r2SCAN predicts that interstitial O in amorphous InGaZnO4 (cooled at 270 K/ps) (charge 0, as a peroxide ion, with O bonded to Ga at 1.90 Å, Ga at 2.04 Å, and O bonded to In at 2.31 Å, Zn at 2.31 Å, In at 2.63 Å) (remark: a learned potential made the glass) has an O–O bond length of 1.493 Å, a highest harmonic LVM wavenumber of the defect in a rigid host of 847 cm-1 and an average Bader charge of those O atoms of -0.72 e.